compound; case; theory; density of states within about 0.4 eV of the Fermi energy [states/eV per atom]
AlB2-type yttrium disilicide; palladium dopant on a silicon site, 1/16 substitution; LDA; 0.432